First-principles data

Formula & Space group & Case & Functional & p-orbital spin population in the atom's PAW sphere [electrons] \\
\hline
wurtzite GaN & P6₃mc & (Be_Ga–In_Ga) defect complex, charge 0, spin 1/2, about C1 symmetry, nucleus: N with 4 Ga at 1.95 to 1.96 Å, 2.98 Å from the atom with the most spin & HSE06 hybrid DFT & 0.033 \\